r2SCAN run on ordered GeS0.75Se1.25 in C2, ε_biax = +2% in the (001) plane, all other strains zero finished: hole mass (harmonic mean over directions) = 1.686 m_e
LDA run on RbGaCuN2 in P-4m2, uniaxial strain ∥ [001]: +3%, transverse dimensions constant (remark: doubtful) finished: uniaxial stress, positive in tension = 2.669 GPa
PBEsol run on Zn2SeTe in R3m, -1% uniaxial strain along [0001] finished: lattice constant a = 4.155 Å, lattice constant c = 20.09 Å, density = 5.596 g/cm³, mean distance to the nearest neighbour = 2.484 Å, shortest distance from Se to its first shell of neighbours = 2.428 Å, longest distance from Se to its first shell of neighbours = 2.501 Å
PET-OMat-S (machine-learned potential) run on MnFePd in Cm (remark: doubtful) finished: shear modulus (Hill average) = 47.28 GPa, Young's modulus (Hill average) = 124.8 GPa, highest zone-centre vibration of the computed cell = 259.6 cm⁻¹, Poisson's ratio (Hill average) = 0.320, longitudinal speed of sound in a polycrystal = 4.527 km/s, transverse speed of sound in a polycrystal = 2.330 km/s
LDA run on CrPtS4 in P2/m finished: density of states within about 0.2 eV of the Fermi level = 0.433 states/eV per atom, spin polarisation near the Fermi level = 42.68 %, largest spin moment on one atom = 2.410 μB
PBE run on Cu4CoPtNi2 in P4/mmm (remark: doubtful: it includes the strain energy of another functional's geometry) finished: formation energy = 0.1 eV/atom
PBEsol run on Na5Cl4Br in R-3m, +1.2% biaxial strain in the (11-20) plane finished: lattice constant c = 49.76 Å, density = 2.408 g/cm³, mean distance to the nearest neighbour = 2.833 Å, shortest distance from Br to its first shell of neighbours = 2.929 Å, longest distance from Br to its first shell of neighbours = 2.950 Å, strain normal to the (11-20) plane = -0.847 %
PBE+U run on MgZn5Se3Te3 in P3m1, [11-20]–[0001] shear strain: +3.38% (remark: doubtful: the differences between the cells may be largely numerical noise or rounding) finished: mean electron effective mass = 0.13 m_e